Calculated properties

the second transition state in the aqueous oxidation of the Si-Ge bond of SiF3-Ge(SiH3)3 (a cluster model of SiGe) by HO2⁻, 3 further explicit waters, etchant at 1 mol/L, multistep oxidation; at this point: Ge-O forms, Si-Ge breaks, O-O breaks and H transfer by B3LYP-D4/C-PCM => Si-Ge distance (bond to the leaving group) 2.555 Å, magnitude of the imaginary frequency 428 cm-1
third transition state in the aqueous cleavage of the Si-Ge bond of SiH2-Ge on an edge of a ten-atom cage cut from silicon and capped with H, as on a (100) face, with Si elsewhere (a cluster model of SiGe) by HF, 3 further explicit waters, etchant at 1 mol/L, associative path; at this point: 2 H transfers by B3LYP-D4/C-PCM => Si-Ge distance (bond to the leaving group) 3.664 Å, magnitude of the imaginary frequency 971 cm-1
third transition state in the aqueous cleavage of the Si-Ge bond of Si(OH)2-Ge on an edge of a ten-atom cage cut from silicon and capped with H, as on a (100) face, with Si elsewhere (a cluster model of SiGe) by HF, 3 further explicit waters, etchant at 1 mol/L, associative path; at this point: 2 H transfers by B3LYP-D4/C-PCM => Si-Ge distance (bond to the leaving group) 4.173 Å, magnitude of the imaginary frequency 1471 cm-1
first transition state (TS1) in the aqueous reaction of F⁻ with Si(GeH3)(SiH3)(OH)-GeH3 (SiGe model cluster, Si-Ge scission), 3 further explicit waters, etchant at 1 mol/L, associative path; at this point: Si-F forms by B3LYP-D4/C-PCM (remark: the vibrations don't confirm a saddle) => Si-Ge distance (bond to the leaving group) 2.404 Å, magnitude of the imaginary frequency 18 cm-1, Si-F distance (forming bond) 2.027 Å, angle between the forming bond and the bond to the leaving group 84 degrees